V₂MoCr (110) surface (P4/mmm, No. 123), 8.4 Å film
functional: SevenNet-0 (machine-learned potential)
surface energy: 2.9 J/m²

MnPdGa₂ (110) surface (P4/mmm, No. 123), 5.9 Å film
functional: HSE06 hybrid DFT
remark: doubtful: it includes the strain energy of another functional's geometry
surface energy: 0.9 J/m²

TiW₈ (110) surface (I4/mmm, No. 139), 20.1 Å film
functional: r2SCAN meta-GGA
surface energy: 3.5 J/m²

LaPd₂Ga (112̄0) surface (P6₃/mmc, No. 194), 11.0 Å film
functional: PET-MAD-S 1.6 (machine-learned potential)
surface energy: 1.2 J/m²

Ca₂MgIn₆ (112̄0) surface (P3̄m1, No. 164), 9.6 Å film
functional: rev-vdW-DF2
remark: doubtful: it includes the strain energy of another functional's geometry
surface energy: 0.7 J/m²

La₂Ru₂Al (100) surface (Immm, No. 71), 4.0 Å film
functional: DFT (PBEsol)
surface energy: 1.2 J/m²

KGdTe₄ (100) surface (P4/nbm, No. 125), 13.5 Å film
functional: r2SCAN meta-GGA
surface energy: 0.4 J/m²

RuIrO₄ (010) surface (Cmmm, No. 65), 12.6 Å film
functional: LDA (VWN)
remark: doubtful: it includes the strain energy of another functional's geometry
surface energy: 1.8 J/m²

Ga₄BAs₄Sb (112̄0) surface (R3m, No. 160), 7.9 Å film
functional: rev-vdW-DF2
remark: doubtful: it includes the strain energy of another functional's geometry
surface energy: 0.5 J/m²

WIr3 (Pm-3m), (111) surface, 4.5 Å film
functional: MACE-MPA-0 (machine-learned potential)
surface energy: 2.4 J/m²

Ag₂HgGeSe₃Te (010) surface (Cm, No. 8), 12.6 Å film
functional: MS0
remark: doubtful: it includes the strain energy of another functional's geometry
surface energy: 0.2 J/m²

CuSn2 (Fm-3m), (111) surface, 11.1 Å film
functional: PET-OMat-S (machine-learned potential)
surface energy: 0.4 J/m²

Ti₃NbFe₂ (110) surface (P4/mmm, No. 123), 10.4 Å film
functional: r2SCAN meta-GGA
surface energy: 2.4 J/m²

In₃Al₂As₄Sb (010) surface (Imm2, No. 44), 8.5 Å film
functional: r2SCAN+D3(BJ)
surface energy: 0.8 J/m²

Ag₄SbSe₄ (110) surface (C2/m, No. 12), 7.4 Å film
functional: DFT-LDA
remark: doubtful: it includes the strain energy of another functional's geometry
surface energy: 0.4 J/m²

Sc₂Hf₃N₄ (101̄1) surface (P3̄m1, No. 164), 8.1 Å film
functional: r2SCAN meta-GGA
surface energy: 2.4 J/m²

Cd₂SSe (100) surface (Pmmn, No. 59), 7.8 Å film
functional: r2SCAN meta-GGA
surface energy: 0.6 J/m²

BaPd₂Sn₂ (100) surface (P4/nmm, No. 129), 7.1 Å film
functional: r2SCAN meta-GGA
surface energy: 0.8 J/m²

TiRh₄Al₅ (110) surface (P4/mmm, No. 123), 8.3 Å film
functional: PET-OMAD-S (machine-learned potential)
surface energy: 1.9 J/m²

RbLiCd₃O₄ (010) surface (Cm, No. 8), 5.5 Å film
functional: GAM
remark: doubtful: it includes the strain energy of another functional's geometry
surface energy: 0.7 J/m²

Ga₅NPAs₃ (010) surface (Cm, No. 8), 5.7 Å film
functional: WC
remark: doubtful: it includes the strain energy of another functional's geometry
surface energy: 0.7 J/m²

KBaSb (112̄0) surface (P6₃/mmc, No. 194), 11.9 Å film
functional: HSE06 hybrid DFT
surface energy: 0.4 J/m²

HfS (110) surface (I4₁md, No. 109), 17.9 Å film
functional: HISS
remark: doubtful: it includes the strain energy of another functional's geometry
surface energy: 1.8 J/m²

BaSO₄ (001) surface (Pnma, No. 62), 10.7 Å film
functional: DFT (PBEsol)
surface energy: 0.4 J/m²